[DFT-PBEsol] fluorite-type nickel disilicide, neutral Ni vacancy, 24-atom cell, Si-rich: defect formation enthalpy ΔHf = 1.07 eV
[DFT (LDA)] CHf₄N in Cmmm, (100) surface, 7.6 Å film: calculated bandgap energy = 0.00 eV